Calculations on ZrCl4 (P2/c) with HSE06+D3 yield a magnetic moment per atom of 0.00 μB/atom.

Calculations on Sc2MgF8 (Amm2) with hybrid DFT (HSE06) yield a calculated band gap of 7.03 eV.